| Crystal | Symmetry | Functional | Computed Eg^dir [eV] |
|---|---|---|---|
| hafnium zirconium titanium oxide HfZr2TiO8 | P2 | B3LYP | 4.780 |